First-principles data

At the DFT-HSE06 level, Sc2SnC [R-3m] (remark: doubtful: it includes the strain energy of another functional's geometry) shows a formation energy of -0.81 eV per atom.
At the DFT-PBEsol level, BaSe2Te [Cc] shows a formation energy of -0.95 eV per atom.
According to DFT-PBEsol, tetragonal LaCoGe3 [I4mm] has a formation energy of -0.69 eV per atom.
According to DFT-r2SCAN, rhombohedral CaSb2SnO6 [R3] has a formation energy of -1.86 eV per atom.
According to SevenNet-0 (machine-learned potential), trigonal ScAgS2 [P3m1] has a formation energy of -1.23 eV per atom.
At the DFT (LDA) level, Ti6GaO [R-3] (remark: doubtful: it includes the strain energy of another functional's geometry) shows a formation energy of -0.95 eV per atom.
At the DFT-r2SCAN level, tetragonal MoV2N [P4/nmm] shows a formation energy of -0.42 eV per atom.
At the PET-OMAD-S (machine-learned potential) level, ScYN2 [P2/m] shows a formation energy of -1.94 eV per atom.